Calculated properties

HSE06 run on β-silicon carbide, ruthenium substituting for silicon, 3C polytype, charge +1, spin 1/2, about D2d symmetry, nucleus: Si with 4 C at 1.88 to 1.92 Å, 3.11 Å from the atom with the most spin, mean of 4 alike (remark: the isotropic part lacks core polarization) finished: ²⁹Si a_iso = -35.0 MHz, ²⁹Si anisotropic hyperfine parameter b (with A∥ = a + 2b) = -4.52 MHz
r2SCAN run on amorphous In-Zn oxide (In:Zn = 2:1), O atom (bonded to 2 In and 2 Zn; 3.91 Å from the defect) at interstitial H (charge +1; as a hydroxyl; nearest metals Zn at 2.4 Å, In at 2.6 Å, In at 2.8 Å, In at 2.9 Å and In at 3.0 Å) (remark: not checked against measurements; a learned potential made the glass; the structure isn't a minimum in HSE06; without the cell's charged background, about 0.2 eV higher per unit of positive charge; with the core hole its sign may differ) finished: O 1s binding energy shift without final-state effects, relative to the O average in the defect-free film = 0.55 eV, ΔE_B(O 1s, initial state) with respect to the same site in the defect-free cell = 0.00 eV
r²SCAN+rVV10 run on a rearranged form of fluorinated monoclinic HfO2(-111), with F, after adsorbing 1.5 HF per nm², 1.31 nm² cell (remark: a rebuilt layer, which a real surface needn't reach) finished: average Bader charge before modification on lifted surface O bonded to 2 added H = -1.33 e, mean Bader charge on the modified surface, lifted O bonded to 2 added H = -1.24 e, mean interatomic distance r(O–Hf) in the unmodified structure for back bonds that remain intact when surface O binds 2 added H and is lifted = 2.018 Å, final mean length of the O–Hf back bonds that survive modification, for surface O lifted and bonded to 2 added H = 2.220 Å
DD-PBE0 on HSE06 geometries run on HfZrO4 (HZO) [Pc, #7], silicon–strontium complex (Si_Hf–Sr_Hf), polar orthorhombic phase, Hf and Zr in alternate (001) planes, charge -1, spin 1/2, about C1 symmetry, nucleus: Zr with 7 O at 2.05 to 2.27 Å, 2.27 Å from the atom with the most spin (remark: this charge is never the stable one; the isotropic part lacks core polarization) finished: ⁹¹Zr anisotropic hyperfine coupling constant b (A∥ = a + 2b) = 0.40 MHz
RPBE//rev-vdW-DF2 run on bond scission of adsorbed CHCHCHCHCHCH that gives CHCHCHCCHCH* and H* on rhodium (100) finished: E_a from the adsorbed reactant = 0.62 eV
harmonic transition-state theory on RPBE//rev-vdW-DF2 run on the reaction MoO2Br2* → MoO2Br* + Br* on Si-terminated tetragonal MoSi2(112) precovered with 16.9 Si per nm², 1.24 nm² cell (remark: the surface itself rearranges; the layer rearranges into a lower form than its reference; the layer has a lower arrangement that the search missed; counts from the reactant's rearranged layer; the top may be too high, as its layer is in a higher form than the reactant's; may be too fast, as any rise to the separated fragments isn't counted) finished: lg(k_fwd/s⁻¹) at 200 °C = 13.0, lg(k_fwd/s⁻¹) at 300 °C = 13.0, lg(k_fwd/s⁻¹) at 400 °C = 12.9
r²SCAN with a full core hole run on amorphous In-Ga-O with In:Ga = 1:1, mean spectrum of 8 random O atoms, defect-free, melt-quenched sample 5, broadened by 1 eV, energy scale aligned to the experimental peak of ZnO (remark: not checked against measurements; a learned potential made the glass) finished: O K-edge absorption cross section at the 1st of 2 peaks = 0.89 Mb, absolute height of the 2nd of 2 peaks in the oxygen K-edge absorption spectrum = 0.75 Mb
HSE06 on r²SCAN geometries run on amorphous Ga-Zn-O with Ga:Zn = 5:1, O atom (bonded to 3 Ga; 2.83 Å from the defect) at interstitial H (charge +1; as a hydroxyl; nearest metals Ga at 2.3 Å, Ga at 2.4 Å, Ga at 2.6 Å, Zn at 2.6 Å and Ga at 3.1 Å) (remark: such values missed their lab check; a learned potential made the glass) finished: ¹⁷O C_Q = 5.99 MHz
r²SCAN+rVV10 run on α-cristobalite SiO2(101) surface with 4.9 single silanol groups per nm², band of the symmetric Hf-N stretch of N bonded to two C and Hf (mixed with the rock of CH3 bonded to N; symmetric N-C stretch of CH3 bonded to N; one mode per cell) at the reacting site after the step Mg-O-H* + Hf(NMe2)4 → Mg-O-Hf(NMe2)3* + HNMe2 (earlier: MgCp2 binds at O-H and loses Cp as CpH, then H2O replaces the grafted group's Cp with OH, releasing CpH), supercell cross-section 1.6 nm² (remark: such values missed their lab check in r2SCAN+rVV10; the product may have lower forms) finished: harmonic frequency ω = 534 cm⁻¹, harmonic frequency with H replaced by D = 473 cm⁻¹
r2SCAN run on amorphous In-Zn-O with In:Zn = 1:5, O atom (bonded to 4 Zn; 3.80 Å from the defect) at an O vacancy holding one H (charge -1; as H on metal; the missing O was bonded to 2 In and 1 Zn; nearest metals In at 1.7 Å, Zn at 1.8 Å, In at 2.6 Å, Zn at 2.8 Å and In at 3.0 Å) (remark: not checked against measurements; a learned potential made the glass; it may ionize in a larger cell; metals trap two of the electrons, and in HSE06 such forms are almost never as stable as charge +1; without the cell's charged background, about 0.2 eV higher per unit of positive charge; with the core hole its sign may differ) finished: O 1s binding energy shift without final-state effects, relative to the O average in the defect-free film = 0.01 eV, ΔE_B(O 1s, initial state) with respect to the same site in the defect-free cell = 0.05 eV
LDA run on BaZrO3 perovskite with 2 In on Zr sites and 1 oxygen vacancy per 8 f.u., most stable configuration found, relaxed to zero stress, Pmm2, a_pc ≤ b_pc ≤ c_pc, single-domain at 0 K, fixed strain (remark: not checked against measurements; the cell is polar, so this may be a frozen ferroelectric's response) finished: secant permittivity along b between ±1 MV/cm = 41.4, induced dipole moment per unit volume along b in a 1 MV/cm field = 3.58 μC cm⁻², W_st (1 MV/cm, E ∥ b) = 1.79 J/cm³
DD-PBE0 on HSE06 geometries run on Ge (germanium), nitrogen–vacancy complex (N_Ge–V_Ge), at the measured lattice, charge -2, spin 1/2, about Cs symmetry, nucleus: Ge with 3 Ge at 2.48 to 2.53 Å, with the most spin, mean of 2 alike (remark: probably depends on the cell's size; sensitive to the k-mesh) finished: spin density integrated over the atom's Voronoi cell = 0.141 electrons
RPBE ΔSCF on r²SCAN+rVV10 geometries run on bare Cu(111), N atom (in C6H14N; bonded to 2 C, and to 2 Cu of the surface) of the adsorbed product of the step SiH3(NiPr2) → SiH3* + NiPr2*, coverage 1.14 per nm² (remark: not checked against measurements; the product may have lower forms) finished: vacuum-referenced N 1s BE shift (adsorbate-free substrate's work function added) from the gas-phase SiH3(NiPr2) value for N with bonds to 2 C and Si = -1.60 eV
HSE06 on r²SCAN geometries run on In-Ga-Zn oxide (amorphous, 2:1:3 metal atomic ratio), Zn atom (bonded to 4 O; 2.63 Å from the defect) at an O vacancy (charge 0; the missing O was bonded to 2 In and 1 Zn; nearest metals In at 2.0 Å, Zn at 2.3 Å, In at 2.6 Å, Zn at 2.6 Å and In at 3.0 Å) (remark: such values missed their lab check; a learned potential made the glass; it may ionize in a larger cell) finished: C_Q (e²qQ/h) of ⁶⁷Zn = 17.2 MHz
r2SCAN run on In-Ga-Zn oxide (amorphous, 1:2:1 metal atomic ratio), Ga atom (bonded to 4 O; to 5 O without the defect; 3.40 Å from the defect) at interstitial H (charge -1; as H on metal; nearest metals In at 1.7 Å, Ga at 1.8 Å, Ga at 2.5 Å, Zn at 3.1 Å and Ga at 3.4 Å) (remark: such values missed their lab check; a learned potential made the glass; usually not the lowest form at this charge; includes a lasting rearrangement of the glass) finished: C_Q(⁷¹Ga) = 18.3 MHz, electric field gradient asymmetry parameter = 0.82
HSE06 run on O interstitial near the amorphous HfO2/amorphous Al2O3 interface, 0.9 Å into the amorphous HfO2 from interface 1, bonded to 1 Hf + 1 O at charge +2, bonded to 2 Al + 1 Hf at charge -2, Fermi level at the VBM of amorphous HfO2, against O2 molecules (remark: one site in one model; includes a wider rearrangement of the stack; not checked against measurements) finished: E^f (q = +2) = -1.63 eV
RPBE on r²SCAN geometries run on TiSi (titanium monosilicide) [Pnma, #62], silver diffusion by exchange with a vacancy, on the Si site, paired with a V_Si, axes b < c < a (remark: not checked against measurements; an upper bound; activation energies built on it missed their lab check) finished: migration energy along [100] = 2.79 eV, upper bound on the migration barrier for three-dimensional diffusion = 2.80 eV, E_saddle,max (solute hops) − E_min (solute–vacancy pair) = 2.31 eV
r2SCAN run on excess hydrogen atom in a-Ti42C17N41, in one cell, at the most stable site, with nearby atoms N 1.02, C 2.06, N 2.11 Å away (remark: a learned potential made the glass) finished: AIM charge of H = 0.43 e, approximate partial volume of H = -2.8 Å^3, largest shift in a host atom's position (one titanium atom) = 0.20 Å
ωB97X-D3(BJ) run on homogeneous gas reaction RuO4 + GeH4 → RuO2(GeH3O)(OH) (addition route) finished: Hirshfeld atomic charge q(Ru) in the product = 0.88 e, Hirshfeld atomic charge q(Ge) in the product = 0.38 e
DLPNO-CCSD(T)/CBS//B3LYP-D4 plus ωB97M-V/SMD solvation run on aqueous oxidation of the Si-Si bond of SiH2F-SiH3 (a silicon cluster model) by H2O2 with F⁻, microsolvated by 3 additional waters, 1 M etchant with its components preassociated, oxidation via a stepwise route (remark: this method missed its lab check; the change with temperature is unreliable) finished: log10 k (Eyring, per bond, k in s⁻¹, 80 °C, 1 M preassociated etchant) = 5.0
optB88-vdW//rev-vdW-DF2 run on AlH(N(CH3)3) adsorbed on Al/Cu-terminated η2-CuAl(001) (axes b < c < a) (remark: the same calculation in rev-vdW-DF2 missed its lab check) finished: ΔE_form (ref. Al(s), CH4(g), NH3(g), H2(g)) = 1.11 eV
DD-PBE0 on HSE06 geometries run on AlN (aluminum nitride), carbon–zirconium complex (C_N–Zr_Al), charge -1, spin 1/2, about Cs symmetry, nucleus: C with 3 Al at 1.89 to 1.91 Å and 1 Zr at 2.14 Å, part of the defect, 2.14 Å from the atom with the most spin (remark: rough, as it's sensitive to the k-mesh) finished: ¹³C Fermi contact term a = -7.90 MHz, dipolar part of the ¹³C hyperfine interaction, (A∥ − A_iso)/2 = 1.63 MHz
PBEsol run on Pt [Fm-3m], interstitial Pt at the 1/2⟨110⟩ 60° dislocation, Burgers vector 1/2⟨110⟩, line along ⟨110⟩, glide plane (111), one defect per 8.3 Å of line (remark: the same calculation in r2SCAN missed its lab check in other metals; may not be converged with the cell's size) finished: binding energy to the dislocation (positive = attractive) = 5.05 eV
HSE06 run on Si2N2O (disilicon dinitride oxide) [Cmc21, #36], aluminum–hydrogen complex (Al_Si–H_i), most favourable atomic arrangement for each defect charge (remark: the supercell may bias an open shell's anisotropy; a charge isn't stable at this strain; not checked against measurements) finished: ΔE_form (+2% biaxial strain, (001) plane, q = +1, E_F at VBM) = -159 meV